First-principles data

GGA-PBE run on TiVSi2 (space group Cmmm), at 4 GPa finished: longest distance from Ti to its first shell of neighbours = 2.851 Å, change in volume = -2.621 %
GGA-PBE run on ordered BaZr0.5Ti0.5O3 (space group Amm2), +1% uniaxial strain along [100] finished: longest distance from Ti to its first shell of neighbours = 1.992 Å, mean transverse strain = -0.314 %
GGA-PBE run on TiSi (space group Cmmm), +4.5% biaxial strain in the (001) plane finished: longest distance from Ti to its first shell of neighbours = 2.916 Å, strain normal to the (001) plane = -3.741 %
r²SCAN run on Ba3ZrTi2O9 (space group Amm2), -1% biaxial strain in the (001) plane finished: longest distance from Ti to its first shell of neighbours = 2.078 Å, strain normal to the (001) plane = 0.572 %
GGA-PBEsol run on tetragonal perovskite barium titanate, +2% biaxial strain in the (001) plane (remark: doubtful) finished: longest distance from Ti to its first shell of neighbours = 2.084 Å
PBE+D3(BJ) run on Mo1 Se4 Ti1 (space group Pmma), at 1 GPa finished: longest distance from Ti to its first shell of neighbours = 2.580 Å, change in volume = -1.899 %
GGA-PBE run on Ti3WSi8 (space group Amm2) finished: longest distance from Ti to its first shell of neighbours = 2.820 Å
GGA-PBE run on TiVGeSi3 (space group C2), -2.4% uniaxial strain along [100] finished: longest distance from Ti to its first shell of neighbours = 2.818 Å, mean transverse strain = 0.411 %
GGA-PBE run on Ti4CN3 (space group C2/m), -1% biaxial strain in the (010) plane finished: longest distance from Ti to its first shell of neighbours = 2.147 Å, strain normal to the (010) plane = 0.562 %
r²SCAN run on ordered Zr0.25Ti0.75N (space group Cmmm), +1.6% biaxial strain in the (001) plane finished: longest distance from Ti to its first shell of neighbours = 2.204 Å, strain normal to the (001) plane = -0.992 %
r²SCAN run on ordered Zr0.5Ti0.5Si0.5Ge0.5 (space group Pmmm), +1% uniaxial strain along [001] finished: longest distance from Ti to its first shell of neighbours = 3.059 Å
GGA-PBE run on Li4TiO4 (lithium orthotitanate) (space group Cmcm), -1% uniaxial strain along [001] finished: longest distance from Ti to its first shell of neighbours = 1.838 Å, mean transverse strain = 0.298 %